Calculated properties

When orthorhombic La3Mg4Rh4 (space group Immm, No. 71) is calculated with DFT-r2SCAN, the plasma frequency is 3.31 eV, the rms Fermi velocity is 4.61 ×10⁵ m/s, the resistivity times mean free path is 22.5 ×10⁻¹⁶ Ω m², the lowest plasma frequency is 2.78 eV, the highest plasma frequency is 3.61 eV and the resistivity times mean free path along best axis is 19.2 ×10⁻¹⁶ Ω m². When rhombohedral Y3Ni2Ir7 (space group R-3m, No. 166) is calculated with DFT-r2SCAN, the plasma frequency is 3.03 eV, the rms Fermi velocity is 2.58 ×10⁵ m/s, the resistivity times mean free path is 14.8 ×10⁻¹⁶ Ω m², the lowest plasma frequency is 2.82 eV, the highest plasma frequency is 3.12 eV and the resistivity times mean free path along best axis is 13.7 ×10⁻¹⁶ Ω m². We ran DFT-r2SCAN on eta-carbide W3Co3C and found that its plasma frequency is 1.80 eV, its rms Fermi velocity is 1.38 ×10⁵ m/s, its resistivity times mean free path is 23.4 ×10⁻¹⁶ Ω m² and its spin polarisation of current is 3 %. We ran DFT-r2SCAN on orthorhombic LaPdPt2Ga2 (space group Cmmm, No. 65) and found that its plasma frequency is 5.38 eV, its rms Fermi velocity is 7.30 ×10⁵ m/s, its resistivity times mean free path is 13.0 ×10⁻¹⁶ Ω m², its lowest plasma frequency is 3.62 eV, its highest plasma frequency is 7.73 eV and its resistivity times mean free path along best axis is 7.06 ×10⁻¹⁶ Ω m².